Simulation summary

Calculations on substitutional Cu on the Ti site in rutile titania [P4$_{2}$/mnm] with r2SCAN with HSE06 band edges (remark: further charges may be stable) yield a number of unpaired electrons in the -1 charge state of 2, a number of unpaired electrons in the -2 charge state of 1 and a number of unpaired electrons in the -3 charge state of 0.00.